DFT results

We ran PBEsol on HSE06 geometries on a N–Al defect pair (N_O–Al_Y) in cubic Y2O3 (charge +2, spin 1/2, on the Y site with 6 O at a mean 2.28 Å, about C1 symmetry, nucleus: Al with 3 O at 1.78 to 1.81 Å and 1 N at 1.92 Å, part of the defect, 1.92 Å from the atom with the most spin) (remark: the sign means little, as η is near 1) and found that its quadrupole coupling eQVzz/h of ²⁷Al is -5.84 MHz.
When interstitial Zr at the Frank partial of vacancy type in Si (Fd-3m, no. 227) (Burgers vector 1/3⟨111⟩, line along ⟨110⟩, fault plane (111), core structure: 5/7 ring, with every atom fourfold, one defect per 15.4 Å of line) is calculated with HSE06 on r²SCAN geometries (remark: not checked against measurements), the most stable charge state (at the core, Fermi level at mid-gap) is 0.00 e, the most stable charge state (in the bulk, Fermi level at mid-gap) is 1 e, the transition level above the bulk valence band (+1/0, at the core) is 0.35 eV, the transition level above the bulk valence band (+3/+2, in the bulk) is 0.01 eV, the transition level above the bulk valence band (+2/+1, in the bulk) is 0.16 eV and the transition level above the bulk valence band (+1/0, in the bulk) is 0.95 eV.
When an O atom (bonded to 1 In, 1 Ga and 2 Zn; 3.26 Å from the defect) at an O vacancy (charge 0; the missing O was bonded to 4 Zn; nearest metals Zn at 1.6 Å, Zn at 1.7 Å, Zn at 1.8 Å, Zn at 1.8 Å and Ga at 3.5 Å) in amorphous InGaZnO_x (In/Ga/Zn molar ratio 1/1/4) is calculated with r²SCAN (remark: not checked against measurements; a learned potential made the glass; with the core hole its sign may differ), the initial-state O 1s binding-energy shift (relative to its element's mean in the defect-free film) is 0.23 eV and the initial-state O 1s binding-energy shift (relative to the same atom without the defect) is -0.05 eV.
We ran r²SCAN+rVV10//rev-vdW-DF2 on the reaction AlH(CH3)2* → AlH(CH3)* + CH3* on Al-terminated γ-TiAl(110) precovered with 7.3 I per nm² (1.37 nm² cell) (remark: the same calculation in rev-vdW-DF2 missed its lab check on clean surfaces' barriers; the surface itself rearranges; an adsorbed state may be short-lived; the layer rearranges into a lower form than its reference; the layer has a lower arrangement that the search missed; the barrier may be too high, as the path starts above the reactants' lowest state; counts from the reactant's rearranged layer; the top may be too high, as its layer is in a higher form than the reactant's; the search may have missed a lower arrangement of the layer; may include a further rebuilding of the surface; no saddle was found on the path; the slab's lower magnetic state isn't used) and found that its energy of the proposed path's top above the separately adsorbed products is 0.91 eV.
When the aqueous cleavage of the Ge-Ge bond of Ge(OH)2F-GeH3 (a cluster model of germanium) by water (3 further explicit waters, in pure water, associative path) is calculated with ωB97M-V/SMD//B3LYP-D4 (remark: this method missed its lab check; in ωB97M-V/SMD it lies below a neighboring minimum, so is no barrier from that side), the Gibbs energy of the third transition state relative to the separated reactants (H transfer, 25 °C) is 158.3 kJ/mol.
When vacancy-assisted Cu migration in ZrSi2 (Cmcm, no. 63) (replacing Zr, paired with a vacancy on the Zr sublattice, axis lengths c < a < b, element-rich limits from the pure elements or spontaneous vacancy formation, ignoring other compounds) is calculated with PBEsol on r²SCAN geometries (remark: the same calculation in r2SCAN missed its lab check; diffusion in real samples may be far faster), the activation energy of diffusion with equilibrium vacancies (Zr-rich) is 6.98 eV and the activation energy of diffusion with equilibrium vacancies (Si-rich) is 4.70 eV.
When the gas-phase dissociation In(NMe2)2⁺ → In(NMe2) + NMe2⁺ (rearranged) is calculated with ωB97M-V//ωB97X-D3(BJ) (remark: not checked against measurements; a ground state's spin is unsure), the dissociation energy at 0 K is -0.03 eV.
When an ordered monolayer of the carboxylic acid C13H26O2 (R-COOH → RCOO* + H*, R = dodecyl, H* on a surface anion) on pristine (110) surface of rutile GeO2 (coverage 4.2 molecules nm⁻², 3 per surface cell) is calculated with BEEF-vdW on rev-vdW-DF2 geometries (remark: not checked against measurements; sensitive to the slab's thickness; protons moved, so the layer isn't quite the equation's product), the reaction energy per molecule (from the uncoated surface and the gas, negative if favourable) is -1.85 eV.
We ran r²SCAN on a Si atom occupying an Al lattice site (Si_Al) in α-Al2O3 (R-3c, no. 167) (spin-polarized, total moment 1 μB at charge state -2 and 0 μB at charge state -3) (remark: one charge would lose its carrier to a band; such values missed their lab check) and found that its relaxation energy (charge -2, from the geometry of charge -3) is 2.64 eV.
We ran LDA on polar o-Hf0.75Zr0.25O2 with 3.12% of the cations replaced by Ge (no applied stress, one quasirandom Hf23Zr8GeO64 supercell, single-domain homogeneous reversal, Pbcm-mediated, O crossing from one side of the cation planes to the other) (remark: not checked against measurements) and found that its switching barrier is 154.6 meV per formula unit, its energy of the reversed state relative to the start, with the dopants left in place is -0.3 meV per formula unit and its spontaneous polarization (half the charge switched along c) is 70.7 μC/cm².
When polar orthorhombic Hf0.5Zr0.5O2 (space group Pca2_1) with 12.5% of the cations replaced by Al and 6.25% by Mo (fully relaxed, single Hf13Zr13Al4Mo2O64 SQS) is calculated with r²SCAN (remark: not checked against measurements), the lattice constant a is 5.313 Å, the lattice constant b is 4.999 Å and the lattice constant c is 5.046 Å.
When the aqueous conversion of [Co(C3H3O4)(H2O)5]²⁺ (octahedral, singlet, ligand bound by 1 carboxyl O, protonated at carboxyl O) to [Co(C3H3O4)(H2O)4]²⁺ (octahedral, singlet, ligand bound by 2 carboxyl O, protonated at carboxyl O) (balanced by liquid water; ligand, in any protonation state: malonate) is calculated with r²SCAN-D4/SMD//B3LYP-D4 with no outer waters (remark: not checked against measurements), the standard Gibbs energy change at 25 °C is 2.6 kJ/mol.
We ran harmonic transition-state theory on RPBE//rev-vdW-DF2 on the reaction Al(CH3)F* → AlF* + CH3* on Pt(111) and found that its log10 of the backward rate constant in s⁻¹ (300 °C, per site at unit coverages) is 8.6.
When β-Si3N4(0001) with 6.0 Si-H and 6.0 NH per nm² and adsorbed ZrCl4 (adsorbed as the whole molecule, 0.67 per square nanometre) is calculated with rev-vdW-DF2//r²SCAN+rVV10 (remark: not checked against measurements), the adsorption energy (negative if bound) is -0.58 eV.
We ran r²SCAN on silver grain-boundary diffusion along the CSL Σ5 (310)[001] symmetric tilt boundary in face-centred cubic rhodium (remark: this method missed its lab check; may depend on the cell's width) and found that its activation energy including any defect formation (along [001]) is 2.08 eV, its activation energy including any defect formation (along [1-30]) is 2.20 eV, its activation energy in the easiest direction minus the bulk's is -1.37 eV and its activation energy in the easiest direction minus the bulk's, plus the segregation energy is -2.12 eV.
When vacancy-assisted Cd migration in IrSi (Pnma, no. 62) (Si-substitutional, in a pair with V_Si, axes chosen so that c > a > b) is calculated with r²SCAN (remark: not checked against measurements; an upper bound; activation energies built on it missed their lab check), the migration barrier (along [010]) is 1.44 eV, the upper bound on the migration barrier (within the (001) plane) is 2.16 eV, the upper bound on the migration barrier (in all three dimensions) is 2.43 eV and the top of the highest hop in which the guest moves (above the lowest guest-vacancy pair) is 0.44 eV.